Calculations on the V_Si× defect in Si7B5C7 (space group Cm) with r²SCAN yield a vacancy-induced change in total magnetic moment of 0.00 Bohr magnetons.

With r²SCAN, we obtain for the V_Zn× defect in Ba2ZnAlF9 (space group Pnma) a vacancy-induced change in total magnetic moment of 2 Bohr magnetons.

Calculations on the V_Se× defect in Sr2Ca4Zn2As2Se5 (space group R-3m) with r²SCAN+rVV10 yield a vacancy-induced change in total magnetic moment of 0.00 Bohr magnetons.

With r²SCAN, we obtain for the V_Ga× defect in TaWGaB2 (space group Pmmn) a vacancy-induced change in total magnetic moment of 0.00 Bohr magnetons.